Simulation summary

La3Mg3Ir2Pd (P-62m) was studied in r²SCAN, where its Vzz(Ir) equals 17.1 ×10²¹ V/m², its iridium electric field gradient (EFG) asymmetry parameter equals 0.00, its magnitude of the Ir quadrupole coupling constant equals 337 MHz and its max. NQR freq. (Ir) equals 169 MHz.
Within r²SCAN, BaSr2LaPt (P4/mmm) is found to have a Vzz(Pt) of 35.8 ×10²¹ V/m² and a platinum electric field gradient (EFG) asymmetry parameter of 0.00.
Within r²SCAN, SrMg3Ir2 (P6/mmm) is found to have a Vzz(Ir) of -16.0 ×10²¹ V/m², an iridium electric field gradient (EFG) asymmetry parameter of 0.50, a magnitude of the Ir quadrupole coupling constant of 315 MHz and a max. NQR freq. (Ir) of 164 MHz.
Within r²SCAN, RhPdPtCu (P4mm) is found to have a Vzz(Pt) of 3.26 ×10²¹ V/m² and a platinum electric field gradient (EFG) asymmetry parameter of 0.00.
Within r²SCAN, Sr4RhSb (C2/c) is found to have a Vzz(Sb) of 6.52 ×10²¹ V/m², an antimony electric field gradient (EFG) asymmetry parameter of 0.45, a magnitude of the Sb quadrupole coupling constant of 85.6 MHz and a max. NQR freq. (Sb) of 24.8 MHz.
Within r²SCAN+rVV10, HgPaCl4 (Imma) is found to have a Vzz(Hg) of -2.51 ×10²¹ V/m², a mercury electric field gradient (EFG) asymmetry parameter of 0.28, a magnitude of the Hg quadrupole coupling constant of 23.5 MHz and a max. NQR freq. (Hg) of 11.9 MHz.
Ti2Pd2Au (Cmcm) was studied in r²SCAN, where its Vzz(Au) equals -14.3 ×10²¹ V/m², its gold electric field gradient (EFG) asymmetry parameter equals 0.10, its magnitude of the Au quadrupole coupling constant equals 189 MHz and its max. NQR freq. (Au) equals 94.9 MHz.
Within r²SCAN, GdAuZn2 (Cmcm) is found to have a Vzz(Au) of 12.7 ×10²¹ V/m² and a gold electric field gradient (EFG) asymmetry parameter of 0.89.
Within r²SCAN, Sc2CoAu (P4/mmm) is found to have a Vzz(Au) of 11.7 ×10²¹ V/m², a gold electric field gradient (EFG) asymmetry parameter of 0.00, a magnitude of the Au quadrupole coupling constant of 155 MHz and a max. NQR freq. (Au) of 77.7 MHz.
LaRhPtIn (P-6m2) was studied in r²SCAN, where its Vzz(Pt) equals 6.69 ×10²¹ V/m² and its platinum electric field gradient (EFG) asymmetry parameter equals 0.00.
LaIrGa5 (P4/mmm) was studied in r²SCAN, where its Vzz(Ir) equals 2.08 ×10²¹ V/m² and its iridium electric field gradient (EFG) asymmetry parameter equals 0.00.
Ti4RhIr (P4/mmm) was studied in r²SCAN, where its Vzz(Ir) equals -10.8 ×10²¹ V/m², its iridium electric field gradient (EFG) asymmetry parameter equals 0.00, its magnitude of the Ir quadrupole coupling constant equals 212 MHz and its max. NQR freq. (Ir) equals 106 MHz.